* GaInPAs [P-4m2], (001) in-plane biaxial strain of +0.75%: PBEsol cell length a 4.099 Å, lattice constant c 11.49 Å, mass density 4.995 g cm⁻³, average nearest-neighbor distance 2.474 Å, shortest center-to-vertex distance in the Ga coordination polyhedron 2.411 Å, longest Ga bond length in the first coordination shell 2.470 Å
* Sc3AlN4 (scandium aluminum nitride) [P21/m]: PET-OMat-S (machine-learned potential) V/N 10.8 Å³/atom